1. OH-terminated α-cristobalite SiO2(101) with 4.9 single Si-OH groups per nm², band of the O-H stretch of weakly hydrogen-bonded OH bonded to Si (3 modes per cell) at the reacting site before the step Mg-O-H* + HfCl4 → Mg-O-HfCl3* + HCl (earlier: MgCp2 binds at O-H and loses Cp as CpH, then H2O replaces the grafted group's Cp with OH, releasing CpH), in-plane cell area of 1.6 nm²: r2SCAN+rVV10 (remark: other bonds also changed, which the equation doesn't show) mean length of the bonds involved in the stretch 0.970 Å, Cartesian interatomic force constant along the bond 46.4 eV/Å², H···O hydrogen-bond length 2.34 Å
2. uncovered (0001) face of ruthenium, band of the antisymmetric C-H stretch of CH3 bonded to Pt (6 modes per cell) at the reacting site after the step Pt(MeCp)Me3 → C9H15Pt* + H* (Pt(MeCp)Me3 dissociates at a C-H bond of the ring's methyl), in-plane cell area of 1.0 nm²: DFT (PBEsol) (remark: the product may have lower forms) mean length of the bonds involved in the stretch 1.102 Å
3. (0001) surface of β-Si3N4 bearing 6.0 NH2 and 6.0 NH per square nanometer, band of the Mo-N stretch of N bonded to Mo and Si (mixed with the Si-N stretch of N bonded to Mo and Si; twist of NH2 bonded to two Si; one mode per cell) at the reacting site before the step N-MoCl4* + NH3 → N-MoCl3(NH2)* + HCl (earlier: MoCl5 binds at N-H and loses Cl as HCl; one surface proton had also moved), in-plane cell area of 1.5 nm²: DFT (PBEsol) mean length of the bonds involved in the stretch 1.731 Å
4. OH/Si(111) at 1 ML coverage (one OH atop each surface Si), band of the Si-O stretch of OH bonded to Si (5 modes per cell) at the reacting site before the step O-H* + SiMe3(NMe2) → O-SiMe3* + HNMe2, in-plane cell area of 1.2 nm²: DFT (PBEsol) (remark: an idealized termination) mean length of the bonds involved in the stretch 1.680 Å
5. amorphous InGaZnO4 with 6.9 OH per nm², band of the O-H stretch of hydrogen-bonded OH bonded to Ga and In (one mode per cell) at the reacting site before the step O-H* + AlMe3 → O-AlMe2* + CH4, 1.2 nm² cell: rev-vdW-DF2 (remark: one small patch, and a learned potential made the glass) mean length of the bonds involved in the stretch 0.995 Å